First-principles data

Ti$_{2}$NbMn$_{3}$ (P4/mmm, No. 123) by DFT-r2SCAN (remark: doubtful) -> lattice constant a 3.033 Å, lattice constant c 9.114 Å